Ca2ScRuO6 in P21/c, (10-1) surface, ending in O over O and O / r2SCAN / moment within spheres of topmost atoms (Ru) 1.36 μB
Rb2MnTe2 in Ibam, (130) surface, ending in Rb over half a plane of Te and RbTe / r2SCAN+rVV10 / moment within spheres of topmost atoms (Mn) 4.30 μB